Simulation summary

According to r²SCAN+D3(BJ), 1T-HfSe2 [P-3m1] (+2% uniaxial strain along [0001]) has an average lateral strain of -0.087 %.
At the PET-MAD-S 1.6 (machine-learned potential) level, Hf3Sb [Pm-3n] shows a longitudinal acoustic velocity (polycrystalline average) of 3.818 km s⁻¹, a transverse wave speed cT in a polycrystalline solid of 2.039 km s⁻¹ and a θD from elastic constants of 244.6 K.
At the DFT (PBEsol) level, MoPt2-type Pt2V [Immm, no. 71] (biaxially strained by -1.5% in the (010) plane) shows a lowest q = 0 optical phonon frequency ν_opt (minus sign if imaginary) of 110.5 cm⁻¹.
According to SevenNet-l3i5 (machine-learned potential), KRbCu2ZrTe4 [P2] has a lowest q = 0 optical phonon frequency ν_opt (minus sign if imaginary) of 39.32 cm⁻¹.
At the r²SCAN+D3(BJ)-ATM level, Cu2GeS2Se [Imm2, no. 44] (biaxially strained by +0.5% in the (001) plane) shows a cell volume per atom of 19.2 Å3/atom.
At the rSCAN level, AlGaN2 [R-3m, no. 166] (under 8 GPa) shows a computed E_gap of 3.21 eV.
At the PET-MAD-S 1.6 (machine-learned potential) level, Sc8CuRuRh2 [I4/mmm] shows a K0 of 77 GPa.
At the HSE06 hybrid DFT level, Na3Fr2I5 [C2/m, no. 12] shows an average electron effective mass of 0.30 m_0.